Simulation summary

compound, system, functional, remark, coverage-induced change in adsorption energy from the clean surface (positive if weaker) [eV]
H* on EtCp-precovered Ru(0001) (1.9 EtCp/nm²), 1.59 nm² surface supercell, r²SCAN+rVV10//rev-vdW-DF2, the same calculation in rev-vdW-DF2 missed its lab check on clean surfaces; the clean surface's cell may differ in width, 0.01
adsorbed H2 on a molybdenum (110) surface already covered with 1.1 ethylbenzene molecules per square nanometer, "1.75 nm² cell, PhEt: ethylbenzene", optB88-vdW//rev-vdW-DF2, the same calculation in rev-vdW-DF2 missed its lab check on clean surfaces; it may split as it lands; the clean surface's cell may differ in width, 0.01
atomic H adsorbed on Al/Ni-terminated NiAl(110) precovered with 3.7 (Cp) per nm², 1.64 nm² surface supercell, r²SCAN+rVV10//rev-vdW-DF2, the same calculation in rev-vdW-DF2 missed its lab check on clean surfaces; the clean surface's cell may differ in width, 0.02
NH2NH adsorbed on Ir(111) precovered with 1.9 acac per nm², "1.61 nm² cell, acac: acetylacetonate", r²SCAN+rVV10//rev-vdW-DF2, the same calculation in rev-vdW-DF2 missed its lab check on clean surfaces; the clean surface's cell may differ in width, 0.36